compound, symmetry, case, theory, remark, result
a-Si:H supercell of composition H12Si108 (hydrogen atomic fraction 10%), -, "reaction Si-H + H2S → Si-SH + H2 of one molecule with one Si-H bond, Si–H bond of 1.5 Å selected to give a low product energy, with 1 H and 3 Si around the attacked Si and 1 Si on the leaving H", r²SCAN on r²SCAN+rVV10 geometries, the same calculation in r2SCAN+rVV10 missed its lab check on reaction energies; a learned potential made the glass; some cells of the glass have a lower form, "E_products − E_reactants (free molecule and empty glass as reactants, byproduct removed to the gas phase) -0.43 eV"
α-cristobalite SiO2(101) with 4.9 single silanols per nm², -, "reaction O-ZnMe* + NH3 → O-Zn(NH2)* + CH4 (co-reactant's ligand exchange; following O-H* + ZnMe2 → O-ZnMe* + CH4; the grafted Zn is bonded to one O of the surface), 1.63 nm² cell", r²SCAN+rVV10, this method missed its lab check on barriers, "E(TS) − E(adsorbed reactants) 1.00 eV; ΔE‡ relative to separated reactants 0.03 eV; Ea,rev from an intermediate 1.38 eV; overall energy barrier including desorption (largest rise from any state to a subsequent one) 1.04 eV"
"indium zinc oxide (amorphous, 1 In per 2 Zn)", -, "24 O atoms (those within 4 Å of the defect) at an O vacancy with two H 4.3 Å away (charge 0; as two H on metals; the missing O was bonded to 4 In; the metals nearest to the vacant site are In at 2.2 Å, In at 2.7 Å, In at 2.7 Å, In at 2.9 Å and Zn at 3.0 Å)", DFT-r2SCAN, not checked against measurements; a learned potential made the glass; includes a lasting rearrangement of the glass, "mean O 1s ΔBE (initial state, same atoms, defective minus defect-free) -0.13 eV"
entrance-channel complex of the gas-phase TaI5 + PH3 → Ta(PH2)I4 + HI protolysis, -, singlet state, ωB97X-D3(BJ), -, scissile Ta–I bond distance 2.68 Å; Mayer bond order (MBO) of the Ta–I bond cleaved during the reaction 1.16; scissile H–P bond distance 1.40 Å; Mayer bond order (MBO) of the H–P bond cleaved during the reaction 0.95; Ta–P separation for the bond created by the reaction 2.62 Å; Mayer bond order for the tantalum–phosphorus bond established in the course of the reaction 0.65
bilayer of GaSe-type Ga2SSe (Se-Ga-Ga-S from the bottom) on ZrS2 in AbC AccA stacking, -, "stacking listed bottom to top, anions in uppercase, layers strained to a common in-plane lattice constant", r²SCAN+rVV10, not checked against measurements, vertical separation between the closest atomic planes of neighboring layers 3.144 Å; electrostatic potential difference (vacuum above minus vacuum below) -141.8 mV; ω_shear (rigid layers) 17.0 cm^-1; rigid-layer breathing mode frequency 34.1 cm^-1; net electron gain of the top layer from the bottom layer -2.26 ×10¹² cm⁻²
the reaction MoCp2Cl2* → MoCpCl2* + (Cp)* on Mo(110) precovered with 9.1 CO per nm², -, 1.75 nm² cell, optB88-vdW//rev-vdW-DF2, "the same calculation in rev-vdW-DF2 missed its lab check on clean surfaces' barriers; an adsorbed state may be short-lived; the barrier may be far too high, as the path may not begin at the reactant's lowest pose; no saddle, and the path may rise further", "maximum energy along the proposed reaction path, relative to the adsorbed reactant 1.25 eV"
"calcium-doped zinc blende ZnO, 16.7 at.% on the cation sublattice", -, "no applied stress, one SQS realization with cell contents Zn40Ca8O48", r²SCAN+rVV10, not checked against measurements, lattice parameter a 4.634 Å
anatase TiO2, I41/amd, "Sn on Ti's site, net spin 1 μB at charge +1 and 0 μB at charge 0", HSE06 + one-dimensional multiphonon theory, "the host also self-traps holes; from an extrapolated curve; such values missed their lab check badly, and real capture can be far faster", "hole capture cross section by direct multiphonon emission at 300 K for the defect in charge state 0 2.3e-15 cm²; hole capture cross section by direct multiphonon emission at 150 K for the defect in charge state 0 2.4e-15 cm²; hole capture cross section by direct multiphonon emission at 450 K for the defect in charge state 0 2.4e-15 cm²; direct multiphonon hole capture coefficient at 300 K for the defect in charge state 0 2.2e-08 cm³/s; thermal activation energy of σp near 300 K, hole capture by the defect in charge state 0 0.00 eV"
RhSi, Pnma, "free-standing 0.84 nm diameter [001] nanowire, 26 atoms per repeat, as Rh13Si13", DFT-r2SCAN, partly reconstructed from the ideal cut, average bond length change upon relaxation from the ideal cut -0.6 %; greatest width of the nanowire between atomic centres 7.5 Å
gallium arsenide (GaAs), -, "Pt on the Ga site (Pt(Ga)), +1 charge state, excluding phonon scattering by free carriers", r²SCAN + T-matrix and Boltzmann transport, "this method missed its lab check on dopants that give free carriers; the defect's scattering is probably a little low; rough, as its electronic state depends on the k-points; rough, as its distortion may be an artifact of one k-point; sensitive to a small gap between the defect's levels", "lattice thermal conductivity (LTC) with 1 × 10^17 defects/cm^3 at T = 300 K 42.0 W m-1 K-1; phonon thermal conductivity at 300 K and a defect density of 1 × 10¹⁸ cm⁻³ 38.9 W m-1 K-1; κph (T = 300 K, n_def = 1 × 10¹⁹ cm⁻³) 28.9 W m-1 K-1; 300 K lattice thermal conductivity at a defect density of 1E20 cm-3 13.1 W m-1 K-1; lattice thermal conductivity at 300 K for a defect concentration of 1 × 10²¹ cm⁻³ 3.43 W m-1 K-1"
In-P bond oxidation in an aqueous medium with Br2 as the oxidizing agent (InP represented by an In(OH)2(H2O)-PH2 cluster), -, "pathway other than the lowest located, oxidation via two or more elementary steps, 3 additional waters treated explicitly, 1 molar etchant", r²SCAN-D4/SMD//B3LYP-D4, "this method missed its lab check; rough, as a constrained structure stands in for a saddle; the metal has fewer neighbors than in many solids, so may react far more easily than its film; the metal may hold too few waters; ωB97M-V's barriers on metals are below measured ones", activation free energy at 25 °C (largest rise from the reactants or any earlier minimum) 15.8 kJ mol⁻¹
amorphous In3GaZn2O8 capped with amorphous HfO2, -, Hf atom (bonded to 5 O at 1.96 to 2.07 Å; 2.3 Å from the defect's centre; 2.1 Å into the amorphous HfO2 from the interface) at an O vacancy with added 2 H (charge +4; at the interface) in a stack, r²SCAN ΔSCF on HSE06 geometries, atoms' shifts narrowly missed their lab check; one small model of the interface; includes a wider rearrangement of the stack; the passivant doesn't stay bonded at the defect; the frozen core made Hf's shifts 21% too large in test molecules, Hf 4f core-level shift with respect to the mean binding energy in the interior of a-HfO2 without the defect 0.95 eV